Calculated properties

KCoCrSe3 in P21/m by DFT-r2SCAN => stiffness matrix element C11 38.3 GPa, stiffness matrix element C12 16.6 GPa, stiffness matrix element C13 18.9 GPa, stiffness matrix element C22 87.4 GPa, stiffness matrix element C23 11.1 GPa, stiffness matrix element C33 62.0 GPa
BiCa2SrN in #123 by r²SCAN+rVV10 shifted to the HSE06 gap => calculated energy difference ΔE (absorption onset minus band gap) 0.04 eV, direct absorption onset at α = 10 μm⁻¹ 2.19 eV, direct optical absorption coefficient α at λ = 589 nm 8.3 per μm, theoretical maximum power conversion efficiency of a 0.5 μm thick solar cell from direct absorption 25.6 %
Ag3CuSr2 in #69 by DFT-r2SCAN => plasma frequency ωp 4.75 eV, root mean square (RMS) electron velocity on the Fermi surface 7.92 ×10⁵ m/s, bulk resistivity × electron mean free path 18.2 ×10⁻¹⁶ Ω m², plasma frequency along the direction where it is lowest 4.02 eV, largest intraband plasma frequency 5.16 eV, resistivity × MFP along the best axis 15.7 ×10⁻¹⁶ Ω m²
Al2Cu5Si in #55 by DFT-r2SCAN => volume per atom 12.3 A^3/atom
MgAl2(AsO4)2(OH)2·8H2O in #2 by DFT-r2SCAN => electron effective mass 0.52 m0
Ga4AuPd in #141 by DFT-r2SCAN => E_f -0.34 eV atom⁻¹
Na4Al3Si3O12Br in P-43n by DFT-r2SCAN => band gap pressure coefficient 85.9 meV/GPa, calculated band-gap deformation potential dE_g/d ln V -5.12 eV, calculated dE_g^dir/d ln V -5.12 eV, bulk modulus 59.6 GPa
ordered Ba1.5Ca0.5PCl in #8 by r²SCAN+rVV10 => mean net atomic charge of Ba from Bader analysis 1.37 e, mean net atomic charge of Ca from Bader analysis 1.49 e, mean net atomic charge of P from Bader analysis -1.92 e, mean net atomic charge of Cl from Bader analysis -0.88 e
Cs3Pb2Br7 in I4/mmm by r²SCAN+rVV10 => E_f -1.55 eV atom⁻¹
La5Pt2In4 in Pbam by DFT-r2SCAN => La 5d electron count per atom (filled states) 2.1, mean energy of the filled lanthanum 5d states measured from the Fermi level -2.19 eV, La 4f electron count per atom (filled states) 0.2, mean energy of the filled lanthanum 4f states measured from the Fermi level -1.70 eV, Pt 5d electron count per atom (filled states) 8.9, mean energy of the filled platinum 5d states measured from the Fermi level -3.49 eV
Ca3Sc2NpN6 in C2/m by DFT-r2SCAN => local magnetic moment on Np 1.14 μB
VScZnO4 in #12 by r²SCAN+U => E_f -2.79 eV atom⁻¹
C18H16Cl4N2O2 in #2 by r²SCAN+rVV10 => hole effective mass at 6° from [10−1] 0.94 m0, hole effective mass at 4° from [101] 16 m0
Mg14CrCu in P-6m2 by DFT-r2SCAN => calculated band gap Eg 0.00 eV
PtRhSb2 in #164 by DFT-r2SCAN => volume per atom 19.9 A^3/atom
PdRhAs in #189 by DFT-HSE06 => calculated band gap Eg 0.00 eV